{"compound": "V2LuO6", "space_group": "P-1, triclinic", "system": "(001)-oriented surface, outermost layer O, subsurface O and V, from the bulk band edges", "method": "r2SCAN+U", "ionization potential [eV]": 5.8}
{"compound": "Ga2In6PtO8", "space_group": "Fm-3m, cubic", "system": "(111)-oriented surface, outermost layer 3 O, subsurface In3Ga, from the bulk band edges", "method": "r2SCAN", "electron affinity [eV]": 4.5}
{"compound": "Cr4InAgSe8", "space_group": "F-43m, cubic", "system": "(110)-oriented surface, outermost layer Cr, subsurface 2 Se, from the bulk band edges", "method": "HSE06", "electron affinity [eV]": 4.9}
{"compound": "α-quartz SiO2", "system": "oxygen–silicon divacancy (v_O–v_Si)", "method": "HSE06", "remark": "v_O–v_Si(-4) may not be converged", "net spin moment (charge -4) [μB]": 0}